Task: estimate the r²SCAN result for a Si dangling bond (backed by three Si) near the interface of HfO2 on Si(001) (0.7 Å into the Si from interface 2, the lower (001) face of Si against HfO2, total charge +1, reaction: Si-H → bare Si + H in a nearby bond) (remark: one path at one site in one model; the atom ends bonded to another, not bare; the products have a lower arrangement; a carrier stays in the bands, so the reacting atoms have another charge; only H's modes are counted; the same calculation in HSE06 missed its lab check).
Answer: change in forward barrier height due to zero-point energy, for hydrogen -0.041 eV, ZPE(TS) − ZPE(initial state), D isotope -0.029 eV, zero-point contribution to the barrier of the back reaction with hydrogen -0.064 eV, zero-point correction to the reverse barrier with deuterium -0.045 eV, ZPE correction to ΔE_rxn with ordinary hydrogen (protium) 0.023 eV and difference in zero-point energy between products and reactants, with deuterium 0.017 eV

Q: What does r²SCAN give for host-network oxygen near the interface of a-In3GaZn2O8 covered by a-Al2O3 (3.9 Å into the amorphous In3GaZn2O8 from interface 1, total charge +1, reaction: O-H → H on another O, sought towards the channel's middle) (remark: one path at one site in one model; may include a change elsewhere in the stack; the products have a lower arrangement; only H's modes are counted, with one too many at the saddle; not checked against measurements)?
A: The change in forward barrier height due to zero-point energy, for hydrogen is -0.008 eV, the ZPE(TS) − ZPE(initial state), D isotope is -0.005 eV, the zero-point contribution to the barrier of the back reaction with hydrogen is -0.009 eV, the zero-point correction to the reverse barrier with deuterium is -0.006 eV, the ZPE correction to ΔE_rxn with ordinary hydrogen (protium) is 0.001 eV and the difference in zero-point energy between products and reactants, with deuterium is 0.001 eV.

Task: estimate the r²SCAN result for an N dangling bond (backed by three Si) near the interface of Si3N4 on Si(111) (5.2 Å into the amorphous Si3N4 from interface 1, total charge 0, reaction: N• + H2 → N-H + H) (remark: one path at one site in one model; only H's modes are counted; not checked against measurements).
Answer: change in forward barrier height due to zero-point energy, for hydrogen -0.020 eV, ZPE(TS) − ZPE(initial state), D isotope -0.014 eV, zero-point contribution to the barrier of the back reaction with hydrogen 0.022 eV, zero-point correction to the reverse barrier with deuterium 0.015 eV, ZPE correction to ΔE_rxn with ordinary hydrogen (protium) -0.042 eV and difference in zero-point energy between products and reactants, with deuterium -0.030 eV

Q: What does r²SCAN give for a Si dangling bond (backed by two Si and one Ge, a model of the Pb1 centre) near the interface of SiO2 layer on Si0.75Ge0.25(001) strained to match silicon in-plane (1.0 Å into the Si0.75Ge0.25 from interface 1, total charge -1, reaction: Si-H + H in a bond of the channel → bare Si + H2) (remark: one path at one site in one model; the bonds that change differ from those named; the reactants have a lower arrangement; the products have a lower arrangement; only H's modes are counted; the same calculation in HSE06 missed its lab check)?
A: The change in forward barrier height due to zero-point energy, for hydrogen is -0.134 eV, the ZPE(TS) − ZPE(initial state), D isotope is -0.094 eV, the zero-point contribution to the barrier of the back reaction with hydrogen is -0.064 eV, the zero-point correction to the reverse barrier with deuterium is -0.045 eV, the ZPE correction to ΔE_rxn with ordinary hydrogen (protium) is -0.069 eV and the difference in zero-point energy between products and reactants, with deuterium is -0.049 eV.